{"compound": "wurtzite Al₀.₆₇Sc₀.₃₃N alloyed with Be at 8.33% of the metal sites and O at 8.33% of the non-metal sites", "system": "no applied stress, one quasirandom Al₂₈Sc₁₆Be₄N₄₄O₄ supercell, single-domain homogeneous reversal by way of the h-BN-type structure", "method": "DFT-PBEsol", "remark": "the same calculation in r2SCAN+rVV10 missed its lab check; real films switch at far lower fields", "intrinsic coercive field from max. dE/dP along the path, forward switching [MV/cm]": 8.0, "theoretical intrinsic coercivity from the steepest slope of the polarization-reversal path, backward [MV/cm]": 9.0}
{"compound": "layered hexagonal (held flat) Al0.67Sc0.33N with compensating vacancies on 4.17% of the cation sites and compensating vacancies on 4.17% of the N sites", "system": "σ = 0, single SQS configuration, Al₃₀Sc₁₆N₄₆", "method": "r²SCAN+rVV10", "mean atomic charge of Al from Bader analysis [e]": 2.50, "mean atomic charge of Sc from Bader analysis [e]": 1.87, "mean atomic charge of N from Bader analysis [e]": -2.28}